Simulation summary

SnBePAs (Cc) by r2SCAN -> lattice parameter along the a axis 7.793 angstrom, unit cell dimension b 7.794 angstrom, unit-cell parameter c 6.754 angstrom
Mo2WTa (P4/mmm), neutral Vac_W center, 32-atom simulation cell, with respect to the elemental phases by r2SCAN+SOC -> ΔE_f 4.54 eV
Mg2C3 (C2/m), P_C center (5-fold site), 1 in every 24 substituted by mBEEF (remark: doubtful: it includes the strain energy of another functional's geometry) -> substitution energy E_sub 1.21 eV
Ta3Si2 (P4/mbm), As_Si center, 1 in every 12 substituted by PBEsol -> D(E) averaged from about 0.4 eV below to about 0.4 eV above E_F 0.547 states/eV per atom
CaRuPtSi2 (I-4m2) by rMS-RPBEl -> D(E) averaged from about 0.4 eV below to about 0.4 eV above E_F 0.331 states/eV per atom
Ga7PAs6 (Cm), neutral Vac_Ga center (site 6 of 7), 42-atom simulation cell, with respect to the elemental phases by PBEsol (remark: doubtful) -> ΔE_f 2.99 eV
Y3NO3 (R-3m), As_N center, 1 in every 4 substituted by r2SCAN -> lattice parameter along the a axis 6.838 angstrom, unit-cell parameter c 16.94 angstrom, ⟨d_NN⟩ (dopant site, 4-fold coordination) 2.678 angstrom, volume change per atom 3.834 %
gamma-MoC (P-6m2), Ta substituting for Mo, 1 in 18 by SOGGA (remark: doubtful: it includes the strain energy of another functional's geometry) -> substitution energy E_sub -0.09 eV
SiC (R3m), atomically thin sheet, 3-layer stack by HSE06 (remark: doubtful) -> IP 4.95 eV [experiment: SiC (cubic, F-43m): ionisation energy 7 eV (photoemission threshold)]
Sc2YN (R-3m) by PBEsol -> D(E) averaged from about 0.2 eV below to about 0.2 eV above E_F 1.050 states/eV per atom, ⟨v_F⟩ 1.920 10⁵ m/s, shear modulus (VRH average) 37.30 GPa, modulus of elasticity (Hill average) 95.93 GPa, elastic stiffness coefficient c11 166.4 GPa, elastic stiffness coefficient c12 50.35 GPa
Au3Co2Ti3 (P-62m), (10-10) slab, t_film = 11.8 Å by r2SCAN -> surface energy γ 2.46 J/m^2
Ga2La6NO (Fm-3m), neutral Vac_Ga center, 30-atom simulation cell, with respect to the elemental phases by r2SCAN -> ΔE_f 3.47 eV
Mg3BN3 (P4/mmm), (110) slab, t_film = 6.5 Å by SCAN+rVV10 (remark: doubtful: it includes the strain energy of another functional's geometry) -> surface energy γ 0.97 J/m^2
Zn2Hg2CdSe5 (Imm2), (100) slab, t_film = 8.3 Å by r2SCAN -> electron affinity (EA) 4.41 eV
chalcopyrite AlAgSe2 (I-42d), P_Se center, 1 in every 16 substituted by PBEsol -> substitution energy E_sub 1.50 eV
V2Au (Fmmm) by HSE06 -> bulk elastic modulus 204 GPa
CsC (Pnma) by AM05 -> calculated width of the largest electronic gap close to E_F 3.260 eV, calculated energy separation between the highest filled and lowest empty states 3.260 eV
CaHf4S8 (R-3m), neutral Hf vacancy (site 2 of 2), 26-atom cell, from the pure elements by MS-B86bl (remark: doubtful: it includes the strain energy of another functional's geometry) -> ΔE_f 5.46 eV
Cs2LuAgCl6 (Fm-3m), neutral Cs-on-Ag antisite, 40-atom cell, from the pure elements by PET-OMat-S (machine-learned potential) -> ΔE_f -1.91 eV
Ga7AlAs8 (P3m1), Cd substituting for Ga (site 2 of 7), 1 in 21 by HSE06 -> calculated width of the largest electronic gap close to E_F 1.076 eV, calculated energy separation between the highest filled and lowest empty states 0.000 eV
Sn3As2S6 (P-3), (10-11) slab, t_film = 4.4 Å by HSE06 -> surface energy γ 0.13 J/m^2
SnIn2Au6 (C2/m) by LDA -> V/N 18.6 Å3/atom
BeHg5Te6 (Cm), (010) surface, 20.2 Å film by SCAN+rVV10 -> electron affinity (EA) 4.67 eV
Pd3Co4Fe (Pm) by r2SCAN -> calculated band-gap energy 0.00 eV
Al2MoTi3 (P-3m1), (10-10) slab, t_film = 15.4 Å by r2SCAN+rVV10+SOC -> WF 4.05 eV
monoclinic Nb2SrO6, Se_O center (site 5 of 6), 1 in every 24 substituted by MS1 (remark: doubtful: it includes the strain energy of another functional's geometry) -> substitution energy E_sub 4.79 eV
HgBeS2 (Pna21) by r2SCAN+SOC -> calculated smallest direct gap 2.002 eV
AlB3N4 (R3m), (11-20) slab, t_film = 6.7 Å by HSE12 -> calculated band-gap energy 3.68 eV
Ni3TiSi4 (Pm) by optB88-vdW -> D(E) averaged from about 0.4 eV below to about 0.4 eV above E_F 0.541 states/eV per atom
Ru2TaGe (I4/mmm), (100) slab, t_film = 6.2 Å by HSE06 (remark: doubtful: it includes the strain energy of another functional's geometry) -> surface energy γ 2.64 J/m^2
Zr2RuGe2 (P4/mbm), neutral Ru vacancy, 30-atom cell, from the pure elements by HSE06 (remark: doubtful: it includes the strain energy of another functional's geometry) -> ΔE_f 2.73 eV
SnCo2Zr2 (P4/mbm), (100) slab, t_film = 10.6 Å by PBEsol -> D(E) averaged from about 0.2 eV below to about 0.2 eV above E_F 0.732 states/eV per atom